{"formula": "AlBNP", "sg": "P3m1, no. 156", "case": "(11-20) face, 6.3 Å thick", "xc": "TPSS", "computed electronic band gap [eV]": 1.97}